First-principles data

1. Sn4SeS7 (space group P3m1), sheet, 1 layer: HSE06@PBE computed band gap 2.12 eV